Q: What does LC-ωPBE + transition-state theory with a kT/h prefactor give for a dangling bond of N3≡Ga• type near the SiO2 interface with both polar faces of Al0.25Ga0.75N (0.6 Å into the Al0.25Ga0.75N from interface 1, the metal face, (0001), of Al0.25Ga0.75N against SiO2, total charge 0, reaction: among the atoms of Ga• + HF, a step that breaks O-H and forms O-H) (remark: one path at one site in one model; a more direct path may be much lower; the reactants have a lower arrangement; not checked against measurements)?
A: The log₁₀ of the forward reaction rate (s⁻¹) including zero-point energy at 125 °C is -1.5 and the log₁₀ of the forward reaction rate (s⁻¹) including zero-point energy at 400 °C is 4.6.

Task: estimate the r²SCAN+rVV10 + transition-state theory with a kT/h prefactor result for a regular Ge-O bond near the interface of GeO2 on Ge(001) (1.4 Å into the amorphous GeO2 from interface 1, total charge 0, reaction: Ge-O + HF → Ge-F + H-O) (remark: one path at one site in one model; may include a change elsewhere in the stack; the bonds that change differ from those named; more than one step, with one saddle converged; the reactants have a lower arrangement; not checked against measurements).
Answer: log₁₀ of the forward reaction rate (s⁻¹) including zero-point energy at 125 °C 7.3 and log₁₀ of the forward reaction rate (s⁻¹) including zero-point energy at 400 °C 9.8

Task: estimate the LC-ωPBE + transition-state theory with a kT/h prefactor result for an As DB with one Al, one Ga and one In back bond near the Al2O3/As-terminated In0.5Ga0.5As(001) interface (1.0 Å into the In0.5Ga0.5As from interface 2, the lower As-terminated (001) face of In0.5Ga0.5As against Al2O3, total charge 0, reaction: As• + H2 → As-H + H) (remark: one path at one site in one model; the dangling bond's spin starts on another atom; the released atom ends up bonded, not free; not checked against measurements).
Answer: log₁₀ of the forward reaction rate (s⁻¹) including zero-point energy at 125 °C 0.2, log₁₀ of the forward reaction rate (s⁻¹) including zero-point energy at 400 °C 5.6, log10(k_reverse [s⁻¹]) at 125 °C, incl. ZPE 6.7 and log10(k_reverse [s⁻¹]) at 400 °C, incl. ZPE 9.5

Task: estimate the HSE06 + transition-state theory with a kT/h prefactor result for a vacant N site near the interface of Si3N4 on both polar faces of GaN (5.1 Å into the amorphous Si3N4 from interface 1, the Ga face, (0001), of GaN against Si3N4, total charge +1, reaction: among the atoms of the N vacancy + H2, a step that breaks Si-N, Si-N and H-H and forms H-Si, N-Si, Si-H, Si-H and Si-N) (remark: one path at one site in one model; a more direct path may be much lower; not checked against measurements).
Answer: log₁₀ of the forward reaction rate (s⁻¹) including zero-point energy at 125 °C 6.7 and log₁₀ of the forward reaction rate (s⁻¹) including zero-point energy at 400 °C 9.5

Q: What does HISS + transition-state theory with a kT/h prefactor give for a regular Si-N bond near the interface of Si2N2O on Si(001) (2.2 Å into the amorphous Si2N2O from interface 1, total charge 0, reaction: Si-N + H2 → Si-H + H-N) (remark: one path at one site in one model; not checked against measurements)?
A: The log₁₀ of the forward reaction rate (s⁻¹) including zero-point energy at 125 °C is 0.8, the log₁₀ of the forward reaction rate (s⁻¹) including zero-point energy at 400 °C is 6.0, the log10(k_reverse [s⁻¹]) at 125 °C, incl. ZPE is -10.2 and the log10(k_reverse [s⁻¹]) at 400 °C, incl. ZPE is -0.5.

Task: estimate the RPBE + transition-state theory with a kT/h prefactor result for an O vacancy near the interface of amorphous SiO2 on amorphous InGaZnO4 (6.4 Å into the amorphous InGaZnO4 from interface 1, total charge 0, reaction: the O vacancy + H2 → 2 H on its cations) (remark: one path at one site in one model; may include a change elsewhere in the stack; the reactants have a lower arrangement; not checked against measurements).
Answer: log₁₀ of the forward reaction rate (s⁻¹) including zero-point energy at 125 °C 10.8 and log₁₀ of the forward reaction rate (s⁻¹) including zero-point energy at 400 °C 11.9

Q: What does r²SCAN + transition-state theory with a kT/h prefactor give for a vacant O site near the interface of SiO2 on both polar faces of GaN (0.7 Å into the amorphous SiO2 from interface 1, the Ga face, (0001), of GaN against SiO2, total charge 0, reaction: the O vacancy + H2 → 2 H on its cations) (remark: one path at one site in one model; not checked against measurements)?
A: The log₁₀ of the forward reaction rate (s⁻¹) including zero-point energy at 125 °C is 8.8, the log₁₀ of the forward reaction rate (s⁻¹) including zero-point energy at 400 °C is 10.7, the log10(k_reverse [s⁻¹]) at 125 °C, incl. ZPE is -7.7 and the log10(k_reverse [s⁻¹]) at 400 °C, incl. ZPE is 0.9.

Task: estimate the r²SCAN + transition-state theory with a kT/h prefactor result for trivalent Si center back-bonded to two Si atoms and one O atom near the Si(001)/SiO2 interface (1.2 Å into the Si from interface 1, total charge 0, reaction: Si-H → H in one of that atom's back bonds) (remark: one path at one site in one model; the same calculation in HSE06 missed its lab check).
Answer: log₁₀ of the forward reaction rate (s⁻¹) including zero-point energy at 125 °C -11.7 and log₁₀ of the forward reaction rate (s⁻¹) including zero-point energy at 400 °C -1.4